With PBEsol, we obtain for a sheet of HfSSe (+1.6% uniaxial strain along a shortest lattice vector) (remark: doubtful) an electron effective mass of 0.35 m_e.
With PBE, we obtain for Pb2ZrSnO6 (Pmm2) an electron effective mass of 0.47 m_e.